Computed values

compound & space group & case & method & remark & result & measured \\
\hline
alpha-Zn3P2 & P4_2/nmc, tetragonal & biaxially strained by +3% in the (100) plane, cell otherwise fixed & DFT (PBEsol) & - & energy relative to the unstrained cell 16.22 meV/atom; mean in-plane stress, positive in tension 4.718 GPa & - \\
TiMoIr3Co3 & P-4m2, tetragonal & -1% (001) biaxial strain & PET-MAD-S 1.6 (machine-learned potential) & - & energy relative to the unstrained cell 3.726 meV/atom; mean in-plane stress, positive in tension -4.680 GPa & - \\
HfNbSi2O8 & P2 & -3.6% uniaxial strain along [100] & DFT (PBE) & doubtful: the average over energy may be far from the value at the Fermi level itself, and can even change the other way & density of states within about 0.4 eV of the Fermi level 0.306 states/eV per atom & - \\
Ga6AlP2As5 & Cm, monoclinic & - & GFN1-xTB (tight binding) & - & bulk modulus 58 GPa & - \\
Cu2GaAlSe4 & I-4 & +3% uniaxial strain along [100] & GLLB-SC & - & hole mass (harmonic mean over directions) 0.304 m_e & - \\
HfPtS4 & P2/m & - & DFT (LDA) & doubtful: it includes the strain energy of another functional's geometry & formation energy -1.0 eV per atom & - \\
Li3As2SbO6 & C2/m, monoclinic & - & PW91 & - & electron effective mass 0.41 electron masses & - \\
Ga2Ge4O11 & P-1, triclinic & - & r²SCAN+D3(BJ) & - & volume 14 Å³ per atom & - \\
PdNi3Ge4 & Pm, monoclinic & - & PET-OMat-S (machine-learned potential) & - & lowest optical phonon at the zone centre (negative if imaginary) 92.47 cm⁻¹ & - \\
alpha-Sn & Fd-3m & - & vdW-DF2 & - & mean Fermi velocity 6.354 10⁵ m/s; shear modulus (Hill average) 13.22 GPa; Young's modulus (Hill average) 33.45 GPa; elastic constant C44 15.97 GPa; transverse speed of sound in a polycrystal 1.671 km/s; elastic Debye temperature 159.6 K & C44 = 36 GPa (gray tin (α), single crystal), Debye temperature = 210 K (gray, calorimetric, low-temperature limit); Sn (I41/amd): shear modulus = 19 GPa (single crystal), Young's modulus = 55 GPa (298 K), transverse speed of sound = 1.67 km/s (298 K) \\
NiSb & F-43m, cubic & - & LAK & doubtful: it includes the strain energy of another functional's geometry & energy relative to the P63/mmc structure 375.6 meV/atom & - \\
alpha-quartz SiO2 & P3_121, trigonal & -1% (0001) biaxial strain & r²SCAN+rVV10 & - & electron effective mass 0.49 electron masses & SiO2 (amorphous): electron mass = 0.5 m_e (film, tunnelling effective mass, thermally grown thin oxide, Fowler-Nordheim tunnelling) \\